DFT results

Crystal & Method & Shortest interatomic distance across the interface [Å] & Interface dipole Δ [eV] \\
\hline
NiSi(011)/Cu$_2$HgSiS$_4$(010) interface, fit 2 & r2SCAN+rVV10 & 2.26 & 0.169 \\
I41/amd YSi2(001) on I-4 Cu2ZnGeTe4(001) & r2SCAN+rVV10 & 2.35 & -0.626 \\
P-6m2 WC(11-20) on P4/nmm Ba2OTe(001) & r2SCAN+rVV10 & 2.77 & 2.32 \\
Fddd TiGe2(111) on R-3m CaUO4(01-12) & r2SCAN+rVV10 & 1.82 & -0.114 \\
Pd(110)/BeS(110) interface & r2SCAN+rVV10 & 2.27 & -0.210 \\
Ru(10$\bar{1}$1)/c-BN(110) interface & r2SCAN+rVV10 & 2.03 & -0.229 \\
AuSn(0001)/GdNbO$_4$(010) interface & r2SCAN+rVV10 & 2.28 & -0.0555 \\
HfSiS(001)/TlF$_3$(010) interface & r2SCAN+rVV10 & 1.99 & -2.48 \\
P63/mmc Er(10-11) on Ibam Ba2ZnAs2(010) & r2SCAN+rVV10 & 2.85 & 1.35 \\
Ti$_5$Al$_2$C$_3$(0001)/TiO$_2$(112) [I4$_1$/amd] interface & r2SCAN+rVV10 & 2.04 & -0.758 \\
Fm-3m Pt(100) on Amm2 KNbO3(100), fit 2 & r2SCAN+rVV10 & 2.07 & 3.18 \\
Co$_2$MnGe(100)/AlGaAs$_2$(001) [zincblende (100)] interface, fit 3 & r2SCAN+rVV10 & 2.33 & -0.468 \\